| crystal | symmetry | system | method | work function φ [eV] |
|---|---|---|---|---|
| Al2CuPd | Fm-3m | (110) facet, 12.7 Å film | DFT (PBEsol) | 4.76 |
| HgTl2SiTe4 | I-42m | (001) facet, 7.0 Å film | DFT (PBEsol) | 5.01 |
| In2IrO6 | Pnnm | (001) facet, 13.1 Å film | HSE06 hybrid DFT | 5.22 |
| Sn3AuBa | I4mm | (100) facet, 5.0 Å film | DFT (PBEsol) | 4.03 |